First-principles data

[PBEsol] TiV2Ga3 [Cmmm, no. 65]: near-Fermi-level density of states (DOS, window half-width ≈ 0.2 eV) = 0.524 states/eV per atom, GH = 78.40 GPa, Hill-averaged Young's modulus = 200.6 GPa, Poisson's ratio νH in the Hill approximation = 0.279, vL (polycrystal) = 6.005 km s⁻¹, transverse acoustic velocity vT in polycrystalline form = 3.323 km s⁻¹
[PBEsol] Pb5C4Ge [I-4m2], +0.5% biaxial strain in the (001) plane: near-Fermi-level density of states (DOS, window half-width ≈ 0.2 eV) = 0.143 states/eV per atom, energy difference ΔE with respect to the unstrained lattice = 0.309 meV/atom, average in-plane stress (tensile positive) = 0.522 GPa
[PBEsol] VMoN [Imma]: near-Fermi-level density of states (DOS, window half-width ≈ 0.2 eV) = 0.505 states/eV per atom, Drude plasma energy ħω_p averaged over directions = 3.603 eV, direction-averaged ρλ = 14.21 10⁻¹⁶ Ω m²
[LDA] zirconium(IV) carbide [P6/mmm, no. 191]: near-Fermi-level density of states (DOS, window half-width ≈ 0.2 eV) = 0.489 states/eV per atom